BeSnAsP [No. 9] was studied in r²SCAN, where its formation enthalpy equals -0.27 eV atom⁻¹.

TmGaO3 [Pnma] was studied in HSEsol, where its formation enthalpy equals -3.00 eV atom⁻¹.